First-principles data

Within PBE, ZnInAlS₄ in R3m, rhombohedral is found to have an elastic-constant Debye temperature TD of 324.9 K.
Cd₂SO in P4/mmm, tetragonal was studied in r2SCAN, where its elastic-constant Debye temperature TD equals 330.5 K.
Within r2SCAN, RuRh in P4/mmm is found to have an elastic-constant Debye temperature TD of 547.2 K.
Within MACE-MPA-0+D3(BJ) (machine-learned potential), Li6AsPO8 in Pm is found to have an elastic-constant Debye temperature TD of 585.2 K.